{"formula": "a-InGaZnO₄ (cooling rate 3 K/ps)", "case": "In atom (neighbours O at 2.05, 2.12, 2.18, 2.19 and 2.22 Å; nearest metal Zn at 3.06 Å; 4.6 Å from the defect) at an O vacancy holding one H (charge 0; as H on metal; the missing O was bonded to 3 In; nearest metals In at 2.1 Å, In at 2.1 Å, In at 2.2 Å, Zn at 2.9 Å and Ga at 3.5 Å)", "xc": "HSE06 on r2SCAN geometries", "remark": "a learned potential made the glass; it may ionize in a larger cell; this form is never the stable one in HSE06", "net s spin on the atom (in its PAW sphere) [electrons]": 0.006, "net p spin on the atom (in its PAW sphere) [electrons]": 0.004, "net d spin on the atom (in its PAW sphere) [electrons]": 0.001}